Calculated properties

compound	space group	case	theory	remark	result
hafnium diboride	P6/mmm, no. 191	substitutional Ru impurity at the Hf site	PBEsol on r²SCAN geometries	not checked against measurements; may not be converged with the cell's size	E_sol(Ru), μ_Ru = E_bulk(Ru), μ_Hf = E_bulk(Hf) 4.56 eV
pristine molybdenum (110) surface	-	one impact of a neutral 5 eV Cl atom, incident along the normal, aimed at a point 0.1 Å from the highest Mo atom, on a line that passes 0.10 Å from Mo at the top and 1.47 Å from Mo 2.1 Å below the top, slab at 0 K, depths below the host's highest atom, negative above it	r²SCAN molecular dynamics	one trajectory, not a mean	projectile depth d(t = 69.9 fs) -2.93 Å; projectile depth d(t = 89.8 fs) -3.53 Å
IGZO	R3m, no. 160	substitutional Na impurity at the Ga site, ordered model, charge -2, no free-carrier scattering, 1e20 defects/cm³	PBEsol (partly with r²SCAN force constants) + T-matrix and Boltzmann transport	the same calculation in r2SCAN missed its lab check on dopants that give free carriers; the defect's scattering is probably a little low; the real, disordered material conducts heat much less well	mean phonon-defect scattering rate τ⁻¹ at 0.5 THz from the force-constant perturbation VK alone 0.027 ns⁻¹; mean phonon-defect scattering rate τ⁻¹ at 1 THz from the force-constant perturbation VK alone 0.42 ns⁻¹; mean phonon-defect scattering rate τ⁻¹ at 1.5 THz from the force-constant perturbation VK alone 2.4 ns⁻¹; mean phonon-defect scattering rate τ⁻¹ at 2 THz from the force-constant perturbation VK alone 33 ns⁻¹; mean phonon-defect scattering rate τ⁻¹ at 3 THz from the force-constant perturbation VK alone 64 ns⁻¹; mean phonon-defect scattering rate τ⁻¹ at 4 THz from the force-constant perturbation VK alone 77 ns⁻¹
Si46N32C26H28 model of a-SiCN:H at 21 at% H	-	reaction Si-N + NH3 → Si-NH2 + H-N of one molecule with one Si-N bond, at the bond with the lowest transition state found	r²SCAN on r²SCAN+rVV10 geometries	barely checked against measurements; the glass is a bond-switching model; this glass's gap and easiest reactions may be those of defects; probably about 0.2 eV too low, to judge by coupled cluster on molecules; the molecule may have easier ways to react	activation energy Ea from the lowest-energy pre-reaction state at the bond 0.28 eV
gas-phase dissociative ionization e⁻ + Mo(MeCp)2 → Mo(MeCp)⁺ + MeCp + 2 e⁻	-	-	ωB97M-V//ωB97X-D3(BJ)	not checked against measurements	thermodynamic energy threshold E_thr at 0 K 11.04 eV
a-In–Ga–Zn–O with cation ratio In:Ga:Zn = 1:3:2	-	Zn atom (bonded to 4 O at 1.94 to 2.17 Å), defect-free, quenched sample 2	r²SCAN with semicore states	such values missed their lab check; a learned potential made the glass	C_Q(⁶⁷Zn) 33.1 MHz
diamond cubic Si	Fd-3m	interstitial V, charge +2, 3 unpaired electrons	HSE06	-	direction-independent on-site spring constant k of vanadium 10.2 eV/Å²
clean GaN(10-10)	-	reaction Ga(CH3)3(g) → Ga(CH3)2* + CH3* (dissociative adsorption; Ga(CH3)2 goes to the N atom and CH3 to the Ga atom) at two bonded surface atoms (bare Ga and bare N), 1.32 nm² cell	HSE06-D3(BJ)//r²SCAN+rVV10	not checked against measurements	ΔE_ads before reaction (negative if bound) -1.79 eV; reaction energy ΔE, separated reactants → product -2.71 eV
H-passivated Ge(110)	-	reaction PH3(g) + H* → PH2* + H2(g) (exchange with a surface group; the two bonds swap partners) at a surface Ge atom, 1.36 nm² cell	HSE06-D3(BJ)//r²SCAN+rVV10	not checked against measurements	ΔE_ads before reaction (negative if bound) -0.21 eV; E_rxn (separated products vs. separated reactants) -0.38 eV; reaction energy excluding product desorption (separated reactants to adsorbed products) -0.43 eV; desorption energy of the gaseous product 0.05 eV
HfSiO4	I41/amd	vacancy of Si, charge -4	r2SCAN	such values missed their lab check	mean O 1s BE shift vs. defect-free bulk in the initial-state approximation (4 atoms 1.8 Å from the defect centre, lower-valued of 2 groups at this distance) -2.09 eV; initial-state ΔEB(O 1s) w.r.t. perfect crystal (avg. of 2 atoms at r = 1.8 Å from defect center, higher-valued of 2 site types at this r) -2.06 eV; initial-state O 1s core-level binding-energy shift relative to the perfect crystal, averaged over 2 atoms 3.5 Å from the defect center -2.70 eV; initial-state O 1s core-level binding-energy shift relative to the perfect crystal, averaged over 2 atoms 4.1 Å from the defect center -0.90 eV; initial-state shift in O 1s core-electron binding energy (ΔCEBE) from its perfect-crystal value, for a single atom 4.3 Å from the defect center -1.01 eV
Nb_Hf in free-standing monolayer 1T-HfS2	-	-	rev-vdW-DF2	a lower bound, as the guest's own compounds aren't counted; not checked against measurements	E_f (q = 0, Hf-rich, μ_Nb = μ(bcc Nb)) 2.29 eV; E_f (q = 0, S-rich, μ_Nb = μ(bcc Nb)) -2.43 eV
P on S's site in free-standing monolayer 1T-PtS2	-	-	HSE06	such sites, shapes and spins missed their lab check	N_↑ − N_↓ (q = +1) 0.0 μ_B; P–Pt bond length to the nearest neighbor (q = +1) 2.24 Å; P Bader charge, charge state +1 0.56 e; N_↑ − N_↓ (q = 0) 1 μ_B; P–Pt bond length to the nearest neighbor (q = 0) 2.30 Å; P Bader charge, charge state 0 0.38 e
clean (111) surface of copper	-	reaction Ru(EtCp)2 → C14H17Ru* + H* (by C-H scission; Ru(EtCp)2 = bis(ethylcyclopentadienyl)ruthenium) at a full inhibitor layer of pivalic acid (bound by tBuCOOH → C5H9O2* + ½ H2; 3.4 per nm²), less one molecule per cell,, 1.48 nm² cell, gas at 10 Pa	transition-state theory on optB88-vdW//r²SCAN+rVV10	not checked against measurements; the inhibitors move aside, over an unknown barrier; with estimated vibrations	Arrhenius parameter Ea for the rate constant from the adsorbed state at 250 °C 1.05 eV; log10(k/s⁻¹) from the adsorbed state at 250 °C 3.8; base-10 logarithm of the reverse rate coefficient in s⁻¹ at 250 °C 6.8; log10 of the reaction probability at 250 °C -7.9
α-aluminum(III) oxide	-	vacant Al site, charge +2, spin 3/2, about C1 symmetry, nucleus: O with 4 Al at 1.86 to 2.06 Å, 2.29 Å from the atom with the most spin	r²SCAN on HSE06 geometries	a lower, rearranged state exists; the state is in doubt; in a test radical the isotropic part was over 25% off the all-electron value	a_iso(¹⁷O) -12.9 MHz; b(¹⁷O) in A∥ = a + 2b -8.82 MHz
α-cristobalite SiO2(101) with a surface chlorine density of 4.9 nm⁻²	-	etch step (*O)3SiCl + HF(g) + HF(g) → (*O)3SiF + HCl(g) + HF(g) (HF replacing Cl, with a second HF as the proton's relay), 1.63 nm² cell	RPBE//r²SCAN+rVV10	not checked against measurements	E(slab with both reactants co-adsorbed) − E(slab) − ΣE(isolated molecules) 0.00 eV; energy of reaction for infinitely separated reactants and products -0.58 eV; final-state energy relative to the separated reactants (products still adsorbed) -0.52 eV; energy change on desorption of both gaseous product molecules -0.06 eV
one W adatom on 0.25 ML Cl/Ru(0001)	-	-	PBEsol	not checked against measurements; the adatom is metastable, as it's lower once it enters or rearranges the surface; it has partly or wholly broken a bond of the surface; the added element's arrangement is assumed	adatom migration barrier for hopping in the most favorable direction 1.034 eV